Computed values

1. Si-N cleavage reaction in the SiN_x wet etch by aqueous H$_3$PO$_4$ (model cluster Si(NH$_2$)$_2$F-NHSiH$_3$), 6 further explicit waters, etchant at 1 mol/L, associative path: ωB97M-V/SMD//B3LYP-D4 (remark: this method missed its lab check) ΔE(IM3, adduct) relative to separated reactants -145.1 kJ/mol, electronic energy of the fourth transition state (hydrogen transfer) relative to the isolated reactants -133.4 kJ/mol, electronic energy ΔE of the fourth reaction intermediate (adduct) referenced to infinitely separated reactants -159.8 kJ/mol, electronic energy of TS5 relative to separated reactants, H transfer -159.9 kJ/mol, electronic energy of INT5 (adduct) relative to the isolated reactants -197.1 kJ/mol, electronic energy of the sixth transition state relative to the separated reactants, Si-N breaks -154.4 kJ/mol
2. Ge–O bond-breaking reaction in aqueous OH⁻ etching of SiGe oxide, modeled by the Ge(OH)F$_2$-OSiH$_3$ cluster, 3 further explicit waters, etchant at 1 mol/L, associative path: ωB97M-V/SMD//B3LYP-D4 (remark: this method missed its lab check) ΔE(IM3, adduct) relative to separated reactants -161.3 kJ/mol, fourth transition-state electronic energy relative to separated reactants (2×H transfer) -123.7 kJ/mol, electronic energy ΔE of the fourth reaction intermediate (adduct) referenced to infinitely separated reactants -143.6 kJ/mol, TS5 electronic energy for the Ge–O scission step referenced to the reactants at infinite separation -138.2 kJ/mol, ΔE$_{elec}$ of the product complex vs. separated reactants -169.1 kJ/mol
3. cleavage of the Si-N bond in Si(NHSiH$_3$)(NH$_2$)$_2$-NH$_2$ (Si3N4 cluster model) by aqueous HF in the presence of H$_3$PO$_4$, 3 further explicit waters, etchant at 1 mol/L, its parts already together, associative path: ωB97M-V/SMD//B3LYP-D4 (remark: this method missed its lab check) ΔE(IM3, adduct) relative to separated reactants -206.5 kJ/mol, electronic energy of the fourth transition state relative to the separated reactants (Si-O breaks and H transfer) -120.4 kJ/mol, electronic energy ΔE of the fourth reaction intermediate (adduct) referenced to infinitely separated reactants -179.0 kJ/mol, TS5 electronic energy for the Si–N scission step referenced to the reactants at infinite separation -118.2 kJ/mol, ΔE$_{elec}$ of the product complex vs. separated reactants -220.2 kJ/mol
4. aqueous Si(OH)$_2$F-OSiH$_3$ + OH⁻ reaction (Si–O cleavage, SiO$_2$ cluster model), 6 further explicit waters, etchant at 1 mol/L, associative path: ωB97M-V/SMD//B3LYP-D4 (remark: this method missed its lab check) ΔE(IM3, adduct) relative to separated reactants -116.2 kJ/mol, electronic energy of the fourth transition structure (breaking of the Si–O bond) measured from the reactants at infinite separation -65.7 kJ/mol, ΔE$_{elec}$ of the product complex vs. separated reactants -97.9 kJ/mol